Calculated properties

According to CHGNet 0.3.0 (machine-learned potential), CaYB2S6 (R-3, no. 148) (under an applied pressure of 2 GPa) (remark: doubtful: it relaxed to a cell whose proportions differ from the given one's by over 8%) has a mean atomic volume of 21.4 Å^3/atom.
At the MACE-MPA-0 (machine-learned potential) level, Hg2MgTe3 (I4/mmm, no. 139) shows a mean atomic volume of 29.7 Å^3/atom.
According to r2SCAN, Ti3GaN (Cmcm, no. 63) has a mean atomic volume of 13.5 Å^3/atom.
According to PBEsol, MgZr3Ir2NiGa2 (Amm2) has a mean atomic volume of 16.8 Å^3/atom.
At the MGGAC level, CdI2-type nickel(IV) oxide (uniaxially strained by -0.8% along [1-100]) (remark: doubtful) shows a hole effective mass mh* harmonically averaged over directions of 2.276 m₀.
At the PBEsol level, Nb2CrMn3Ni6 (C2/m, no. 12) (same cell size and shape as Nb2CrMn3Ru6) shows a mean nearest-neighbour (NN) spacing of 2.557 Å and an average distance from the Ni site to the atoms in its nearest-neighbour shell of 2.769 Å.
According to PBEsol, CaPtPd2 (P4/mmm, no. 123) has a mean atomic volume of 16.5 Å^3/atom.
At the OFR2 level, Co2Al3 (P-3m1, no. 164) (same cell size and shape as Co2Ga3) shows a computed band-gap energy of 0.00 eV.